Computed values

With ωB97X-D3(BJ), we obtain for the transition state of the gas-phase oxygen transfer IrCp + N2O → IrOCp + N2 (on the triplet potential energy surface) a net spin population on the first reactant's atoms of 1.06.
With ωB97X-D3(BJ), we obtain for the complex of Nb(CH<sub>3</sub>)<sub>3</sub>Cl<sub>2</sub> with atomic chlorine that precedes the gas-phase abstraction yielding Nb(CH<sub>2</sub>)(CH<sub>3</sub>)<sub>2</sub>Cl<sub>2</sub> and HCl (spin doublet) a net spin population on the first reactant's atoms of 0.50.